Computed values

When Zr2CN [P4/mmm] is calculated with r2SCAN meta-GGA, the magnetization M is 0.00 μB/atom. When CaRh3Te6 [P-31m] is calculated with r2SCAN meta-GGA, the magnetization M is 0.00 μB/atom. When Ag5Pb3Zn8In(AsO4)12 [C2] is calculated with r2SCAN meta-GGA, the magnetization M is 0.00 μB/atom. When LaPt3Ga4 [P4/mmm] is calculated with r2SCAN meta-GGA, the magnetization M is 0.00 μB/atom. We ran r2SCAN meta-GGA on Ta6C5 [C2/m] and found that its magnetization M is 0.00 μB/atom. We ran r2SCAN meta-GGA on TlScSiSeS3 [P21] and found that its magnetization M is 0.00 μB/atom. When Ta2W5 [C2/m] is calculated with r2SCAN meta-GGA, the magnetization M is 0.00 μB/atom. When LuP2O2N3 [P21/c] is calculated with HSEsol, the magnetization M is 0.00 μB/atom. We ran r2SCAN meta-GGA on Cu8Ni4Fe3AlS16 [I-42m] and found that its magnetization M is 0.00 μB/atom. We ran HSE06 hybrid DFT on LaScO3 [P63/mmc] and found that its magnetization M is 0.00 μB/atom. When La6(NH2)2As5 [C2/m] is calculated with rev-vdW-DF2, the magnetization M is 0.00 μB/atom. We ran r2SCAN+rVV10 on Ir(HF2)3 [Im-3] and found that its magnetization M is 0.00 μB/atom. We ran r2SCAN meta-GGA on KLaTeO5 [Pnma] and found that its magnetization M is 0.00 μB/atom. When PtReN2 [P63/mmc] is calculated with DFT (PBEsol), the magnetization M is 0.00 μB/atom. When NbAl12 [R-3] is calculated with r2SCAN meta-GGA, the magnetization M is 0.00 μB/atom. We ran r2SCAN meta-GGA on HfNb2C2 [R-3m] and found that its magnetization M is 0.00 μB/atom. When Li3BN2 [P21/c] is calculated with r2SCAN meta-GGA, the magnetization M is 0.00 μB/atom. When LiAgCd2Ga2S6 [Pc] is calculated with HSE06 hybrid DFT, the magnetization M is 0.00 μB/atom. When RuSi [P4/nmm] is calculated with r2SCAN+rVV10, the magnetization M is 0.00 μB/atom. When LiTaWO6 [R3] is calculated with r2SCAN meta-GGA, the magnetization M is 0.00 μB/atom. When KScO2 [R-3m] is calculated with r2SCAN+rVV10, the magnetization M is 0.00 μB/atom. We ran HSE06 hybrid DFT on scheelite-type HoVO4 (remark: 4f moments left out) and found that its magnetization M is 0.00 μB/atom. We ran r2SCAN meta-GGA on Mg3Cu2Be [Fd-3m] and found that its magnetization M is 0.00 μB/atom. When YMnTiO4F [Pnma] is calculated with HSE06 hybrid DFT, the magnetization M is 0.00 μB/atom.